Formula & Symmetry & System & Functional & Result & lab value \\
\hline
tetragonal ordered AuBr0.5I0.5 & P4_2cm & - & r2SCAN+D3(BJ) & lattice parameter a 4.243 Å; unit cell dimension c 13.29 Å; crystallographic density D_x 8.343 g/cm³; average nearest-neighbor distance 2.524 Å & - \\
tetragonal Mg3Cd3S4Se2 & P4mm & - & DFT (PBEsol) & lowest zone-center optical phonon frequency (negative if imaginary) 39.60 cm^-1 & - \\
trigonal Be6S5O & P31m & - & SevenNet-l3i5 (machine-learned potential) & B_0 102 GPa & - \\
hcp Fe & P63/mmc & - & DFT (r2SCAN) & crystallographic density D_x 9.395 g/cm³; average nearest-neighbor distance 2.381 Å; lattice parameter a 2.435 Å; unit cell dimension c 3.844 Å; avg. NN distance at the Fe site (12 neighbors) 2.408 Å & Fe (phase not stated): density 7900 kg/m³, or 7.9 g/cm³ (100 K) \\
monoclinic La4Se3OAt4 & Cm & - & r2SCAN+D3(BJ) & lowest zone-center optical phonon frequency (negative if imaginary) -78.49 cm^-1 & - \\
rhombohedral Al3B2P3As2 & R3m & biaxial ε_∥ = -1.5%, (0001) plane & DFT (r2SCAN) & V/N 17.4 A^3/atom & - \\
trigonal Cu3Ir4Ga2 & P-3m1 & - & DFT (PBEsol) & B_0 245 GPa & - \\
rhombohedral SnAs2Se4 & R-3m & - & rVV10 & B_0 45 GPa & - \\